Compound, Symmetry, System, Functional, Remark, Result
hexagonal molybdenum monocarbide (MoC), No. 187, migration of the vanadium interstitial, r²SCAN, not checked against measurements, migration barrier (within the (001) plane) 1.75 eV; upper bound on the migration barrier (in all three dimensions) 2.85 eV; solution energy at the highest saddle (against bulk V) 8.22 eV
tetragonal Ru2Al3, No. 139, "vacancy-mediated migration of iron, on Ru's site, paired with a vacancy of Ru", r²SCAN, not checked against measurements; an upper bound; activation energies built on it missed their lab check, migration barrier (within the (001) plane) 3.30 eV; upper bound on the migration barrier (in all three dimensions) 6.16 eV; top of the highest hop in which the guest moves (above the lowest guest-vacancy pair) 2.48 eV